| Compound | System | Method | Remark | Result |
|---|---|---|---|---|
| amorphous SiO2 with 4.1 F per nm² | ligand transfer F* + HCOOH → HCOO* + HF, which hands HCOO to a top Si atom (originally bonded to 3 O and 1 F), 1.45 nm² cell | ωB97M-V//r²SCAN+rVV10 with a CCSD(T) cluster correction | not checked against measurements; one patch of a glass that a learned potential made; the surface is metastable, as it has a lower form | reactant adsorption energy before reaction (negative means binding) -0.59 eV; energy of the separated products relative to the separated reactants 0.50 eV; energy change from the separated reactants to the products as adsorbed, desorption not included 0.06 eV; desorption energy of the volatile product 0.44 eV |
| Ge(100)-(2×1), with one SH and one H on each dimer, and every SH on the same side of the row | etch step (*Ge)2(*GeH)Ge(SH) + HCl(g) → (*Ge)(*GeH)GeCl(SH) + *GeH (HCl breaking the Ge-Ge back bond), at a site where one Ge atom starts bonded to S at 2.26, Ge at 2.45, Ge at 2.46, Ge at 2.50 Å, 1.28 nm² cell | HSE06-D3(BJ)//r²SCAN+rVV10 | not checked against measurements | reactant adsorption energy before reaction (negative means binding) -0.33 eV; reaction energy with the separated reactants as the zero of energy 0.45 eV; product energy relative to the isolated reactants, at the most favourable site found 0.34 eV |
| Si(111), with one OH on each top Si atom | reaction O-H* + Ti(NMe2)4 → O-Ti(NMe2)3* + HNMe2 (first ligand exchange), cell area 1.15 nm² | r²SCAN+rVV10 | not checked against measurements | E_ads before reaction (negative = bound) -0.84 eV; E_rxn (non-interacting reactants to non-interacting products) -1.37 eV; reaction energy from separated reactants to separated products at the most favorable site found -1.46 eV; net energy change for adsorption plus surface reaction, starting from separated reactants and excluding product desorption -1.94 eV; E_des of the gas-phase product 0.57 eV |
| bare monoclinic ZrO2(-111) | reaction TiCl4 → TiCl3* + Cl* (dissociative adsorption), 1.33 nm² cell | rev-vdW-DF2//r²SCAN+rVV10 | not checked against measurements | E_ads before reaction (negative = bound) -2.63 eV; E_rxn of the product vs. separated reactants -2.57 eV; energy of reaction from the separated reactants to the product, minimized over the sites tried -2.68 eV |
| β-Si3N4(0001) surface with 6.0 NH2 groups and 6.0 NH groups per nm² | etch step (*N)SiF3 + H2S(g) → *NH + SiF3(SH)(g) (H2S breaking the last Si-N back bond; once the site has reacted with 2 HF; the site also has a dative bond), cell area 1.50 nm² | HSE06-D3(BJ)//r²SCAN+rVV10 | not checked against measurements; the reference surface relaxed to a lower form | E_ads of the reactant (negative if bound) -0.40 eV |
| bare m-HfO2(-111) | reaction WCl5 → WCl4* + Cl* (dissociative adsorption), 1.31 nm² supercell | r²SCAN+rVV10 | not checked against measurements | reactant adsorption energy (negative if bound) -3.73 eV; reaction energy with the separated reactants as the zero of energy, to the product -3.93 eV; energy change from the separated reactants to the product, at the best site located -4.08 eV |
| hydroxylated rutile SnO2(110) with 4.7 terminal and 4.7 bridging OH groups per nm² | reaction O-H* + Sn(NEtMe)4 → O-Sn(NEtMe)3* + HNEtMe (first ligand exchange), 1.29 nm² supercell | r²SCAN+rVV10 | not checked against measurements; other bonds change too; sensitive to the slab's thickness | reactant adsorption energy (negative if bound) -1.07 eV; reaction energy with both reactants and products at infinite separation -0.98 eV; E_rxn with the gaseous product still adsorbed, relative to the separated reactants -1.99 eV; desorption energy of the gas-phase product 1.01 eV |
| Si0.5Ge0.5(100)-(2×1):F (one F per dimer atom) | etch step F2(g) → F (on a further Ge and a further Si) + F (on the site's neighbour Si), with the surface's Ge-Si parted (the first reaction of F2 near the Ge-Si dimer bond of (*Ge)(*Si)(*SiF)GeF), at a site with one Ge that starts bonded to F at 1.75, Si at 2.40, Si at 2.47 and Ge at 2.44 Å, 1.22 nm² cell | RPBE//r²SCAN+rVV10 | not checked against measurements; one random arrangement of the alloy | E_ads of the reactant (negative if bound) 0.19 eV; product energy minus the sum of the isolated reactant energies -5.76 eV |
| hydrogen-terminated diamond (001) (2×1) surface | reaction SiH3(g) + H* → SiH4(g) (abstraction by a radical) at a surface C atom, 1.01 nm² supercell | ωB97M-V//r²SCAN+rVV10 with a CCSD(T) cluster correction | not checked against measurements | reactant adsorption energy (negative if bound) -0.19 eV; reaction energy with both reactants and products at infinite separation 0.68 eV; E_rxn with the gaseous product still adsorbed, relative to the separated reactants 0.41 eV; desorption energy of the gas-phase product 0.27 eV |
| unmodified anatase TiO2(001) | etch step CH3F(g) → CH3 (on 1 O) + F (on 1 Ti), with the surface's Ti-O parted (CH3F breaking its C-F bond), 1.28 nm² supercell | ωB97M-V//r²SCAN+rVV10 | not checked against measurements; the surface is metastable, as it has a lower form | reactant adsorption energy before reaction (negative means binding) -0.76 eV; reaction energy with the separated reactants as the zero of energy -2.51 eV |
| bare monoclinic WO3(001) | reaction NH3 → NH2* + H* (dissociative adsorption), 1.08 nm² cell | rev-vdW-DF2//r²SCAN+rVV10 | not checked against measurements | reactant adsorption energy (negative if bound) -1.41 eV; reaction energy with the separated reactants as the zero of energy, to the product 0.51 eV; energy change from the separated reactants to the product, at the best site located 0.24 eV |
| wurtzite-phase ZnO(10-10) carrying 3.0 terminal OH/nm², 3.0 bridging OH/nm² and 3.0 H2O/nm² | reaction O-H* + SiH3(NiPr2) → O-SiH3* + HNiPr2 (first ligand exchange), 1.34 nm² supercell | HSE06-D3(BJ)//r²SCAN+rVV10 | not checked against measurements | reactant adsorption energy (negative if bound) -0.70 eV; reaction energy with both reactants and products at infinite separation -0.22 eV; reaction energy at the most stable site found, from separated reactants to separated products -0.79 eV; E_rxn with the gaseous product still adsorbed, relative to the separated reactants -0.95 eV; desorption energy of the gas-phase product 0.73 eV |